Computed values

With r²SCAN+rVV10, we obtain for BH3/(2×2)-O/Ru(0001) with a quarter monolayer of hcp-site O (molecular adsorption, coverage 0.99 nm⁻²) (remark: at best metastable, as a reacted form is lower in r2SCAN+rVV10) a minimum B-Ru distance between adsorbate B and surface Ru of 2.17 Å, a minimum H-Ru distance between adsorbate H and surface Ru of 1.71 Å and a largest change in B-H bond length on adsorption of 0.173 Å.